DFT results

Compound & Space group & Theory & Result \\
\hline
F1 I6 Li4 V1 & Cm & r²SCAN+U+rVV10 & nearest-neighbour bond length d(Li–F) 1.86 angstrom; nearest-neighbour bond length d(V–I) 2.75 angstrom \\
O8 Ra2 Rh3 & P$\bar{1}$ & r2SCAN & m$_e$* (12° from [011]) 3.6 m0; effective electron mass along a direction 17° from [010] 5.7 m0; electron effective mass m* along a direction tilted 3° from the reciprocal axis a* 12 m0 \\
B2 Ir3 Sr1 & P6/mmm & r2SCAN & ε′(633 nm) 8.2; imaginary permittivity ε″ at 633 nm 11 \\
Ag1 Au1 Sr1 Zn1 & R3m & r2SCAN & volume-normalized absorption cross section of a small nanosphere in water (400–700 nm) 33 μm²/μm³; volume-normalized absorption cross section of a small nanosphere in water (700–1350 nm) 4.6 μm²/μm³ \\
YSc3Hf2N6 & C2/m & r2SCAN & N 2p electron count per atom (filled states) 4.2; normalized first moment of the occupied N 2p projected density of states about E$_F$ -4.50 eV \\
SrCa4Ga2 & P21/m & r2SCAN & Drude plasma frequency 1.36 eV; rms band velocity at the Fermi level 2.27 ×10⁵ m/s; resistivity–mean free path product (ρλ) 65.9 ×10⁻¹⁶ Ω m²; lowest Drude plasma frequency 0.99 eV; highest plasma frequency ω$_p$ in any direction 1.62 eV; ρ$_{0λ}$ along the best axis 48.6 ×10⁻¹⁶ Ω m² \\
Cr1 Mn2 Nb3 & P4/mmm & r2SCAN & average Bader volume of Nb 14.8 Å³; average Bader volume of Cr 13.7 Å³; average Bader volume of Mn 14.4 Å³ \\
Mg4 Rh5 W1 & P4/mmm & r2SCAN & modulus of rigidity (G) 64.7 GPa; tensile modulus 169 GPa; Poisson's ratio σ 0.31; volumetric mass density 9.00 g/cm3; B 144 GPa; universal elastic anisotropy (A$_U$) 1.2 \\
H2 K2 S1 Se1 & Pm & r2SCAN & electron effective mass m* 0.42 m0 \\
Cs1 F8 Mo1 Sn2 & P$\bar{1}$ & r²SCAN+U & distance to the convex hull 31 meV per atom; volumetric mass density 4.47 g/cm3; E$_{form}$ (SOC) -2.638 eV per atom \\
C$_{16}$H$_{16}$N$_2$OS & P$\bar{1}$ & r²SCAN+rVV10 & electron effective mass m* 5.30 m0 \\
LiTl2SbO6 & R3 & r2SCAN & electron effective mass m* 0.27 m0 \\
Mn1 Ni2 O24 P6 Ti3 & R3 & r²SCAN+U & Ni 3d electron count per atom (filled states) 8.2; band center ε_3d − E$_{VBM}$ of occupied Ni states -4.76 eV; Mn 3d electron count per atom (filled states) 5.2; band center ε_3d − E$_{VBM}$ of occupied Mn states -1.74 eV; Ti 3d electron count per atom (filled states) 1.9; band center ε_3d − E$_{VBM}$ of occupied Ti states -5.96 eV \\
Ca1 Cu1 F6 Pd1 & P4$_2$nm & r2SCAN & basal-plane hole effective mass 3.9 m0 \\
C1 Sc2 Se1 & R$\bar{3}$m & r2SCAN & nearest-neighbour bond length d(Sc–C) 2.36 angstrom; nearest-neighbour bond length d(Sc–Se) 2.75 angstrom \\
Mg8Pd2Sn & Imm2 & r2SCAN & N(E$_F$) with SOC 0.29 per eV per atom \\
Hf6 Ir5 Ru1 & P2/m & r2SCAN & bare intraband plasma frequency ħω_p 3.91 eV; smallest eigenvalue of the unscreened plasma frequency tensor 3.24 eV; energy of the lowest-lying plasmon 15.89 eV; solar energy absorption of an opaque layer 44 %; fraction of daylight transmitted by a 10-nm-thick film 24 %; spectral width of the indefinite-permittivity range 0.00 eV \\
Mo2 S2 Te4 W1 & P3m1 & r²SCAN+rVV10 & Te 5p electron count per atom (filled states) 4.0; normalized first moment of the occupied Te 5p projected density of states about E$_F$ -3.18 eV; S 3p electron count per atom (filled states) 4.4; normalized first moment of the occupied S 3p projected density of states about E$_F$ -4.50 eV \\
Fe1 Zn3 & Pm$\bar{3}$m & r2SCAN & reflectance (λ = 450 nm) 48 %; reflectance (λ = 550 nm) 49 %; reflectance (λ = 633 nm) 48 %; reflectance (λ = 650 nm) 47 % \\
Cd1 H1 Rb2 Sb1 & P2$_1$/m & r²SCAN+rVV10 & average Bader volume of Rb 32.0 Å³; average Bader volume of Cd 28.7 Å³; average Bader volume of Sb 56.5 Å³; average Bader volume of H 16.8 Å³ \\
12L-perovskite Ba$_4$CeIr$_3$O$_{12}$ & - & r2SCAN & Bader partial charge averaged over Ba sites 1.62 e; Bader partial charge averaged over Ce sites 2.27 e; Bader partial charge averaged over Ir sites 1.66 e; Bader partial charge averaged over O sites -1.15 e \\
Tl(NH3)2Br & C2/c & r²SCAN+rVV10 & distance to the convex hull 12 meV per atom; cohesive energy of the solid 3.21 eV per atom; volumetric mass density 3.93 g/cm3; E$_{form}$ (SOC) -0.456 eV per atom \\
Ag1 Pt2 Zn6 & C2/m & r2SCAN & Pt 5d partial density of states at the Fermi level per eV per Pt atom 0.21; Ag 4d partial density of states at the Fermi level per eV per Ag atom 0.072; Zn 3d partial density of states at the Fermi level per eV per Zn atom 0.007 \\
Ga3 La2 Pd1 Zn4 & P$\bar{4}$m2 & r2SCAN & La 5d electron count per atom (filled states) 2.3; normalized first moment of the occupied La 5d projected density of states about E$_F$ -2.29 eV; La 4f electron count per atom (filled states) 0.2; normalized first moment of the occupied La 4f projected density of states about E$_F$ -1.60 eV; Pd 4d electron count per atom (filled states) 9.4; normalized first moment of the occupied Pd 4d projected density of states about E$_F$ -3.08 eV \\